DFT results

BeK<sub>4</sub>P<sub>2</sub> (R-3m) by DFT (PBEsol) -> maximum zone-centre phonon frequency ω<sub>max</sub> of the modelled cell 858.4 1/cm